Simulation summary

Calculations on gas-phase silyl group transfer between SnCl4 and Si2H6 producing Sn(SiH3)Cl3 and SiH3Cl with PBE0-D3(BJ)//ωB97X-D3(BJ) (remark: not checked against measurements) yield a 298 K reaction enthalpy of -55.0 kJ mol⁻¹.

Calculations on the reaction Ru(dmpd)2* + O* → Ru(dmpd)* + CH3C(CH2)CHC(CH3)CH2O* on Ru(0001) (dmpd: 2,4-dimethylpentadienyl) with RPBE//rev-vdW-DF2 (remark: only an estimate, as no saddle converged) yield a transition-state energy relative to the separately adsorbed reactants of 1.91 eV.

With ωB97M-V without VV10//ωB97X-D3(BJ), we obtain for gaseous AlMe(OH2) (name: aqua(methyl)aluminium) (remark: not checked against measurements) a static isotropic electronic polarizability α_iso of 11.7 Å^3.

With r2SCAN+rVV10, we obtain for a free-standing (100) film of 2 cation layers cut from polar orthorhombic (Pca21) Hf0.5Zr0.5O2 (polar axis c, Hf and Zr in alternate planes, bare, faces named by its polarization as cut) (remark: not checked against measurements; the film left that phase as it relaxed, and what it became depends on the search) a surface excess energy per unit area relative to the parent crystal, averaged over both sides of 1.636 J/m², an energy measured from that of the bulk P21/c monoclinic structure of 1340.8 meV per cation and a vacuum-level shift on going from the negatively to the positively polarised face of 0.00 eV.